HSE06@PBE gives ordered Si₀.₅Ge₀.₅ (R3̄m) a calculated energy band gap of 0.98 eV. Experiment gives Si0.5Ge0.5 (alloy, amorphous) an optical gap of 1.43 eV (film, hydrogenated a-Si,Ge:H, about 50 at.% Ge, magnetron sputtered, Tauc plot).